Simulation summary

CaThIBr5 (P1) | r²SCAN+D4 | enthalpy of mixing ΔH_mix from the C2/m end members CaThI6 and CaThBr6: 1.075 meV per atom